First-principles data

ScAuSi [P6̄m2] by r2SCAN → formation enthalpy -0.82 eV atom⁻¹